{"compound": "Sr3Au2", "space_group": "R-3, #148", "method": "r²SCAN", "N(EF) including spin-orbit coupling [per eV per atom]": 0.56}
{"compound": "W2Fe5SiB2", "space_group": "P4/mbm", "method": "r²SCAN", "mean atomic volume [Å^3/atom]": 10}
{"compound": "Ag3Au8In2", "space_group": "Cmmm", "method": "r²SCAN", "calculated electronic band gap Eg with SOC included [eV]": 0.00}
{"compound": "Na2PtH6", "space_group": "Fm-3m, #225", "method": "r2SCAN shifted to the HSE06 gap", "direct absorption onset at α = 10 μm⁻¹ [eV]": 5.51, "absorption coefficient at 589 nm from direct transitions [per μm]": 0.00, "ideal solar conversion efficiency of a 0.5 micron thick PV cell without phonon-assisted absorption [%]": 0.0}